Calculated properties

formula	symmetry	system	theory	remark	result
BAs	F-43m	Ge on As's site at the B core of the 90° Shockley partial, Burgers vector 1/6⟨112⟩, line along ⟨110⟩, glide plane (111), core structure: glide set, with the double-period reconstruction, one defect per 13.5 Å of line	dielectric-dependent r²SCAN hybrid on r²SCAN geometries	the same calculation in r2SCAN missed its lab check in Si; only the best place tried, as it's hardly bound or is repelled; includes the potential of a charged line, which depends on the cell	defect–dislocation binding energy for q = -1, positive for attraction -0.11 eV
AlN (aluminum nitride)	-	silicon–carbon defect pair (Si$_\text{Al}$–C$_\text{N}$), charge +1, spin 1/2, about Cs symmetry	hybrid DFT (HSE06)	-	integrated spin density summed over all Al sites 0.12 electrons; integrated spin density summed over all C sites 0.61 electrons; integrated spin density summed over all N sites 0.27 electrons; integrated spin density summed over all Si sites 0.01 electrons
bare Rh(111)	-	band of the C-H stretch of CH bonded to two C and Rh (the lower in wavenumber of 2 such; one mode per cell) at the reacting site before the step C5H5* + H* → CpH (earlier: CpH dissociates at a bond to H), 1.0 nm² cell	DFT (PBEsol)	such values missed their lab check in r2SCAN+rVV10	harmonic vibrational wavenumber ν̃ 3050 cm-1
In-Ga-Zn oxide (amorphous, 2:3:1 metal atomic ratio)	-	Zn atom (bonded to 4 O; 3.48 Å from the defect) at an O vacancy holding one H (charge +1; as H on metal; the missing O was bonded to 2 Ga and 1 Zn; nearest metals Ga at 1.7 Å, Ga at 1.7 Å, Zn at 2.6 Å, Ga at 3.5 Å and Zn at 3.5 Å)	DFT (r2SCAN)	not checked against measurements; a learned potential made the glass; includes a lasting rearrangement of the glass; without the cell's charged background, about 0.2 eV higher per unit of positive charge; with the core hole its sign may differ	Zn 1s binding energy shift without final-state effects, relative to the Zn average in the defect-free film -0.14 eV; initial-state contribution to the Zn 1s binding energy shift, referenced to the same atom with no defect present -0.35 eV
α-cristobalite SiO2(101) with 4.9 single silanols per nm²	-	C atom (in C9H17N2O3Zr; bonded to 3 H and N; one of 3 alike) of the adsorbed product of the step O-Zr(C5H5)(NMe2)2* + O3 → O-Zr(C5H5)(NMe2)(NMeCH2-OOOH)* (earlier: ZrCp(NMe2)3 binds at O-H and loses NMe2 as HNMe2), coverage 0.61 per nm²	r²SCAN ΔSCF on r²SCAN+rVV10 geometries	not checked against measurements; the product may have lower forms	ΔBE(C 1s) relative to C bound to 3 H and N in CpZr(NMe2)3 vapor 0.45 eV; initial-state part of the C 1s shift (relative to C bonded to 3 H and N in gaseous ZrCp(NMe2)3) 0.95 eV; ΔBE_fs of C 1s referenced to C bonded to 3 H and N in gaseous ZrCp(NMe2)3 -0.50 eV
PF$_2$(a) → PF(a) + F(a) on CoSi$_2$(110)-Co/Si	-	-	harmonic transition-state theory on rev-vdW-DF2	this method missed its lab check on barriers	decadic logarithm of the forward rate coefficient in s⁻¹ at 200 °C 7.2; decadic logarithm of the forward rate coefficient in s⁻¹ at 300 °C 8.3; decadic logarithm of the forward rate coefficient in s⁻¹ at 400 °C 9.0; log10 of the reverse rate coefficient in s⁻¹ per surface site at 300 °C, for unit coverages of the reacting species 2.3
A-type lanthana	-	indium incorporated on the lanthanum sublattice	DFT (r2SCAN)	-	nearest-neighbour In–O distance, charge state +2 2.09 angstrom; off-centre displacement of the In atom at charge +2 0.55 angstrom; nearest-neighbour In–O distance, charge state 0 2.07 angstrom; off-centre displacement of the In atom at charge 0 0.40 angstrom; nearest-neighbour In–O distance, charge state -2 2.42 angstrom; off-centre displacement of the In atom at charge -2 0.24 angstrom
ZnO (zinc(II) oxide)	-	hydrogen–indium defect pair (H$_\text{i}$–In$_\text{Zn}$), net spin 1 μB at charge +1 and 0 μB at charge 0, in a metastable form at charge +1	DD-r²SCAN + one-dimensional multiphonon theory with HSE06 coupling	one charge is never the lowest (negative U); the pair isn't bound at some charges; near or past the s-wave limit, so it only shows fast capture; such values missed their lab check badly, and real capture can be far faster	electron capture cross section by direct multiphonon emission at 300 K for the defect in charge state +1 4.4e-13 cm²
Al(CH$_3$)$_2$* on Al$_3$Ta(110) (Al-terminated) with 17.9 Ta per nm² pre-adsorbed	-	1.4 nm² cell	rev-vdW-DF2	-	net charge of the adsorbed species by Bader analysis -0.49 e; work function change upon adsorption, ΔΦ -0.38 eV; highest-frequency harmonic mode of the adsorbate 2928 cm-1
Cl monomer on Zr(0001)	-	-	DFT (PBEsol)	-	nearest-neighbor Zr distance at the lowest-energy site 2.63 angstrom; adatom height at the lowest-energy site, relative to the outermost atom of the clean surface 1.81 angstrom; magnitude of the Hirshfeld atomic spin population N↑ − N↓ of the adatom at the minimum-energy site 0.00 μ_B; ΔE$_{hcp}$-fcc 0.008 eV
HfO$_2$ (hafnia)	#29	nitrogen–carbon defect pair (N$_\text{O}$–C$_\text{O}$), charge +1, at a 4-fold site of O, C1 symmetry, local vibrational mode: the only one, mainly a stretch of N-C	DFT (r2SCAN)	its lab check passed, but had no case like this	ω$_{harm}$ 1344 cm-1; harmonic wavenumber after ¹⁴N → ¹⁵N isotopic substitution at the defect N atom 1324 cm-1; vibrational frequency in the harmonic approximation with the defect's C labelled as ¹³C rather than ¹²C 1316 cm-1
β-gallium(III) oxide	#12	titanium–beryllium defect pair (Ti$_\text{Ga}$–Be$_\text{Ga}$), charge +1, spin 1/2, on the Ga site with 4 O at a mean 1.84 Å and the Ga site with 6 O at a mean 2.00 Å, about Cs symmetry, nucleus: Be with 4 O at 1.59 to 1.92 Å, part of the defect, 1.92 Å from the atom with the most spin	DD-PBE0 on HSE06 geometries	-	A$_{iso}$(⁹Be) 2.42 MHz; axial hyperfine constant (A∥ − a$_{iso}$)/2 of the ⁹Be nucleus -1.12 MHz; quadrupole interaction constant eQV_zz/h for ⁹Be 1.18 MHz; site spin magnetisation (Voronoi-cell integration) -0.006 electrons
the reaction cyclo[CCHCHCH(O)CHCH]* → cyclo[CCCHCH(O)CHCH]* + H* on Ir(100)	-	-	rev-vdW-DF2	this method missed its lab check	activation energy from the adsorbed reactant 0.58 eV
α-Al$_2$O$_3$ (0001) (hydroxylated, bridging OH: 15.3 nm⁻²)	-	surface O atom (bonded to 2 Al, and to Hf of the adsorbate; level with the adsorbate-free surface's top heavy atom; O-Al 1.83 to 1.91 Å, O-adsorbate Hf 1.92 Å) beside the adsorbed product of the step O-H* + O-HfCl3* → (O)2HfCl2* + HCl (earlier: HfCl4 binds at O-H and loses Cl as HCl), coverage 0.73 per nm²	r²SCAN ΔSCF on r²SCAN+rVV10 geometries	its lab check passed, but had no case like this; the product may have lower forms	O 1s core ionization energy (relative to the vacuum level of the surface with no adsorbate, calibrated using one experimental peak) 534.25 eV; O 1s binding energy shift relative to the substrate peak 0.01 eV; O 1s CLS in the initial-state approximation, relative to the substrate peak 0.12 eV; final-state (screening) contribution to the O 1s binding energy shift from the substrate line -0.11 eV
amorphous Ga-Zn mixed oxide with a molar Ga-to-Zn ratio of 2:1	-	Ga atom (bonded to 4 O; 2.64 Å from the defect) at an O vacancy with one H 2.2 Å away (charge -1; as H on metal; the missing O was bonded to 2 Ga and 1 Zn; the metals nearest to the vacant site are Ga at 1.2 Å, Zn at 1.9 Å, Ga at 2.4 Å, Ga at 2.7 Å and Zn at 3.1 Å)	DFT (r2SCAN)	such values missed their lab check; a learned potential made the glass; metals trap two of the electrons	⁷¹Ga quadrupole coupling constant (C_Q) 12.6 MHz; electric-field-gradient (EFG) asymmetry η 0.32
InAs (indium(III) arsenide)	#216	in tension along [210], other stresses relaxed	DFT (r2SCAN)	-	ρv² of the slowest elastic wave at 20% elongation 4.5 GPa
perovskite KTaO$_3$:Na (2 Na_K per 8 f.u.)	-	one quasi-random cell, stress-free, space group P4/mmm, pseudocubic axes a ≤ b ≤ c	PBEsol on r²SCAN+rVV10 geometries	this method missed its lab check; its symmetry isn't settled	aa component of the electronic dielectric tensor 5.39; bb component of the electronic dielectric tensor 5.39; optical-frequency dielectric constant for E ∥ c 5.39
Nb$_4$N$_3$	#139	chromium at an interstitial site	DFT (r2SCAN)	-	Bader charge on Cr 0.16 e; atomic magnetic moment of chromium 0 μ_B; relaxation volume ΔV$_{rel}$ 12.4 Å3; shortest Cr-N interatomic distance 2.17 angstrom; shortest Cr-Nb interatomic distance 2.23 angstrom
WC	P-6m2	free-standing 1.28 nm thick (0001) film, 9 atomic layers, both faces W-terminated, with 6.8 N atoms/nm² adsorbed in an ordered layer on the top face, 300 K, current along [11-20]	PBEsol on rescaled r²SCAN geometries	not checked against measurements	ballistic Landauer conductance per unit width at μ − E$_F$ = -0.2 eV 8.37 G₀/nm; ballistic Landauer conductance per unit width at μ − E$_F$ = -0.1 eV 8.22 G₀/nm; ballistic Landauer conductance per unit width at μ − E$_F$ = +0.1 eV 7.18 G₀/nm; ballistic Landauer conductance per unit width at μ − E$_F$ = +0.2 eV 6.39 G₀/nm
bare (111)-oriented Au	-	band of the symmetric N-C stretch of CH3 bonded to N (one mode per cell) at the reacting site after the step SiMe3(NMe2) → SiMe3* + NMe2*, 1.2 nm² cell	DFT (PBEsol)	the real surface's full reconstruction is left out; the product may have lower forms	bond length averaged over the stretching bonds 1.455 angstrom
β-Si3N4(0001) with 6.0 Si-H and 6.0 NH per nm²	-	O atom (bonded to Si of the surface; accepting an H bond from N) of reacted O3 (split into OH (with H from the slab, on Si), O (on Si) and O (on N)), coverage 0.67 per nm²	r²SCAN on r²SCAN+rVV10 geometries	other products may be lower; less sure, as electrons probably drifted into a level that the hole pulls down	atoms-in-molecules (AIM) charge on O with the core vacancy present and its charge counted -0.80 e; adsorbate Bader electron gain in the core-hole state (overstates charge transfer) 0.56
Al(111) (clean surface)	-	ordered monolayer of the amine C18H39N (R-NH2 → RNH2*, R = octadecyl), 3.63 molecules per nm², 1 per cell	rev-vdW-DF2	this kind of calculation missed its lab check; such changes were mostly too negative; a thicker slab binds a little more weakly	overlayer-induced change in work function ΔW -2.37 eV
amorphous In-Ga mixed oxide with a molar In-to-Ga ratio of 1:2	-	Ga atom (bonded to 5 O; 2.31 Å from the defect) at interstitial H (charge -1; as a hydroxyl; nearest metals Ga at 2.3 Å, Ga at 2.5 Å, Ga at 2.5 Å, Ga at 2.6 Å and In at 3.0 Å)	HSE06 on r²SCAN geometries	such values missed their lab check; a learned potential made the glass; metals trap two of the electrons, and in HSE06 such forms are almost never as stable as charge +1; includes a lasting rearrangement of the glass	⁷¹Ga quadrupole coupling constant (C_Q) 16.5 MHz
gaseous Et2O	-	name: diethyl ether	binary-encounter-Bethe (BEB) theory on G0W0 levels//ωB97X-D3(BJ)	not checked against measurements	ionization rate constant K$_{iz}$ for Maxwellian electrons at T$_e$ = 2 eV 1.9e-16 m³/s; ionization rate constant K$_{iz}$ for Maxwellian electrons at T$_e$ = 3 eV 1.9e-15 m³/s; ionization rate constant K$_{iz}$ for Maxwellian electrons at T$_e$ = 5 eV 1.4e-14 m³/s; ionization rate constant K$_{iz}$ for Maxwellian electrons at T$_e$ = 10 eV 8.5e-14 m³/s